Computed values

Formula	Space group	Case	Functional	Remark	Result
LuTlAsCl	R3m	-	LDA	-	hole effective mass (harmonic mean over directions) 0.814 m0
KRb3Ni2O4	Amm2	-	GGA-PBE	doubtful	hole effective mass (harmonic mean over directions) 1.786 m0
Hf2ZrTiCl16	P1	-	rev-vdW-DF2	doubtful	hole effective mass (harmonic mean over directions) 1.907 m0
Li4S3O	P3m1	-	r²SCAN	-	hole effective mass (harmonic mean over directions) 1.349 m0
TeMoO6	P4mm	-	GGA-PBEsol	doubtful	hole effective mass (harmonic mean over directions) 1.436 m0
Ga4ScAl3O12	P1	-	GGA-PBEsol	-	hole effective mass (harmonic mean over directions) 3.746 m0; ΔE_mix vs. Cm GaAlO3 and Cm GaScO3 -9.262 meV/atom
KRb3Se2Br6Cl6	R3m	-	r2SCAN+D3(BJ)	doubtful	hole effective mass (harmonic mean over directions) 2.294 m0
Pb6Te2SSe3	Cm	-	revTPSS	doubtful: the gap is so narrow that the bands may be inverted	hole effective mass (harmonic mean over directions) 0.406 m0
Se5S	C2	-	rSCAN	-	hole effective mass (harmonic mean over directions) 0.316 m0
chalcopyrite LiGaSe2	-	-	r²SCAN	-	hole effective mass (harmonic mean over directions) 0.491 m0
YScAl2O6	Imm2	-	mBJ	-	hole effective mass (harmonic mean over directions) 1.450 m0
CdZnBr4	C2/m	-	PBE+D3(BJ)	doubtful	hole effective mass (harmonic mean over directions) 1.302 m0
Mo2SSe3	P2_1/m	2D sheet, 2 layers thick	vdW-DF	-	hole effective mass (harmonic mean over directions) 1.322 m0
Cs2TeBrCl5	I4mm	-	r²SCAN	-	hole effective mass (harmonic mean over directions) 1.751 m0
Si3CO8	C2	-	GGA-PBEsol	-	hole effective mass (harmonic mean over directions) 2.240 m0; Hill shear modulus 49.63 GPa; Hill-averaged Young's modulus 99.05 GPa; highest phonon frequency at q = 0 for the cell used in the calculation 1172 cm⁻¹; ΔE_mix vs. P41212 SiO2 and P41212 CO2 33.48 meV/atom; Hill-averaged Poisson ratio -0.002
Zn3Si2GeN6	C2/m	-	GGA-PBEsol	-	hole effective mass (harmonic mean over directions) 0.735 m0; Hill shear modulus 116.2 GPa; Hill-averaged Young's modulus 299.8 GPa; highest phonon frequency at q = 0 for the cell used in the calculation 691.5 cm⁻¹; ΔE_mix vs. R-3m ZnSiN2 and R-3m ZnGeN2 10.84 meV/atom; Hill-averaged Poisson ratio 0.289